Calculated properties

With r2SCANh, we obtain for Mg16RhSn15O48 [R3] an atomic volume of 11.1 A^3/atom.
With r²SCAN, we obtain for Fe2Hf3Si3 [Cmcm] an atomic volume of 15.4 A^3/atom.
With PBEsol, we obtain for Ti5Si4 [P41212] an atomic volume of 14.8 A^3/atom.
Calculations on NbCoRu [Imma] with r²SCAN yield an atomic volume of 14.2 A^3/atom.